DFT results

An O atom (bonded to 1 In, 1 Ga and 1 Zn; 2.97 Å from the defect) at an O vacancy holding one H (charge -1; as H on metal; the missing O was bonded to 3 In and 1 Zn; nearest metals In at 2.1 Å, Zn at 2.3 Å, In at 2.5 Å, In at 2.8 Å and Ga at 3.0 Å) in am-InGaZnO4 was studied in DFT-r2SCAN (remark: not checked against measurements; a learned potential made the glass; it may ionize in a larger cell; metals trap two of the electrons, and in HSE06 such forms are almost never as stable as charge +1; includes a lasting rearrangement of the glass; without the cell's charged background, about 0.2 eV higher per unit of positive charge; with the core hole its sign may differ), where its initial-state O 1s binding-energy shift (relative to its element's mean in the defect-free film) equals -0.29 eV and its initial-state O 1s binding-energy shift (relative to the same atom without the defect) equals 0.10 eV.